We ran r2SCAN + T-matrix and Boltzmann transport on an O_C center in 3C-SiC in No. 216 (q = +2, no scattering by free electrons or holes) (remark: this method missed its lab check on dopants that give free carriers; the defect's scattering is probably a little low; may not be converged in the phonon mesh) and found that its κL at room temperature with 1 × 10¹⁷ defects/cm³ is 504 W/m-K, its κL at room temperature with 1 × 10¹⁸ defects/cm³ is 497 W/m-K, its phonon contribution to the thermal conductivity at room temperature with 1 × 10¹⁹ defects per cm³ is 446 W/m-K, its kph (300 K, defect conc. 1e20 cm⁻³) is 294 W/m-K and its lattice thermal conductivity κL (300 K, 1e21 defects/cm³) is 141 W/m-K.